LAK on r²SCAN geometries gives an O vacancy (charge +1; the missing O was bonded to 1 In, 1 Ga and 2 Zn; nearest metals Ga at 1.9 Å, Zn at 2.2 Å, Zn at 2.2 Å, In at 2.4 Å and In at 3.5 Å) in a-InGaZnO (In:Ga:Zn = 3:2:1) (remark: not checked against measurements; a learned potential made the glass; it may ionize in a larger cell; this form is never the stable one in HSE06) an RMS field spread σ_B of the whole In, Ga and H EPR hyperfine pattern about its center of gravity of 52.8 mT, a standard deviation of the full EPR spectrum due to In, Ga and H hyperfine splittings excluding the largest-contributing nucleus of 16.0 mT and a participation ratio P of the spin distribution (~170-atom cell, whole cell = 1) of 0.043.
ωB97M-V//ωB97X-D3(BJ) gives gaseous SiMe2(nBu) (name: butyldimethylsilicon) an energy change on structural relaxation of the cation after vertical ionization of -1.31 eV and an energy change on structural relaxation of the anion after vertical electron attachment of -0.62 eV.
PBE0-D3(BJ)//ωB97X-D3(BJ) predicts that gaseous SiHBr (name: bromosilylene) (remark: not checked against measurements) has a vertical EA of 1.24 eV, an adiabatic electron affinity of 1.42 eV and an E(neutral) − E(anion) at the anion's equilibrium geometry of 1.55 eV.
r²SCAN+rVV10 on r²SCAN geometries gives an extra La atom in organosilicate glass (SiCOH) with two methyl groups to three Si (Fermi level at mid-gap) (remark: not checked against measurements; the glass is a bond-switching model; a higher charge may be more stable) a thermodynamically stable charge state of 1 e.